Computed values

Compound, Symmetry, Case, Theory, Result
PtSiS, Pca21, -, r²SCAN, volume 16.3 Å³/atom
LiMgAlH6, P321, -, r²SCAN, "rms displacement at 298 K (H, c) 0.157 Å; rms displacement at 298 K (H, perpendicular to c) 0.150 Å"
orthorhombic silver(II) fluoride, -, -, r²SCAN, isochoric specific heat at 298 K 0.458 J/(g K)
barium indium gallium sulfide Ba₂InGaS₅, "Cmc2₁, no. 36", conduction electrons, HSE06+SOC, Seebeck coefficient at 900 K (doping 1e+18 per cm³) -630 μV/K; Seebeck coefficient at 900 K (doping 1e+19 per cm³) -432 μV/K; Seebeck coefficient at 900 K (doping 1e+20 per cm³) -236 μV/K; Seebeck coefficient at 900 K (doping 1e+21 per cm³) -70 μV/K